DFT results

Crystal, Space group, System, Functional, Heat of formation [eV atom⁻¹], measured
rhombohedral (H₃O)Br, R3m, -, r²SCAN, -0.81, -
hexagonal ThIrIn, P6̄2m, -, r²SCAN, -0.87, -
orthorhombic yttrium orthoaluminate (YAlO₃), Imma, -, r²SCAN+rVV10, -3.69, "YAlO3 (perovskite, Pnma): formation enthalpy = -1813.4 kJ/mol (298 K)"
cubic antiperovskite lithium oxychloride, -, -, optB86b-vdW, -1.97, -
trigonal Cs₂PbF₆, P3̄m1, -, r²SCAN, -2.66, -
rock-salt manganese monoxide, -, -, r²SCAN+U, -1.97, "formation enthalpy = -1.99 eV/atom (manganosite, 298 K)"
garnet-type Sr₃Sc₂Ge₃O₁₂, -, -, r²SCAN, -2.90, -
orthorhombic zirconium pentatelluride (ZrTe₅), Cmcm, -, r²SCAN+rVV10, -0.57, -
orthorhombic barium diphosphate (Ba₂P₂O₇), Pnma, -, r²SCAN, -3.02, -
tetragonal NdIrGe₃, I4mm, -, r²SCAN, -0.71, -
monoclinic SrSnS₂, P2₁/c, -, r²SCAN+rVV10, -1.48, -
sulvanite-type copper vanadium selenide, -, -, r²SCAN, -0.58, -
cubic Sc₂OsTl, Fm3̄m, -, r²SCAN+rVV10, -0.31, -
rhombohedral PbZn₂SnO₆, R3̄, -, r²SCAN+rVV10, -1.51, -
orthorhombic Na₂MgCl₄, Pbam, -, r²SCAN+rVV10, -2.18, -
RhInGe, P4/nmm, no spin, r²SCAN+rVV10, -0.35, -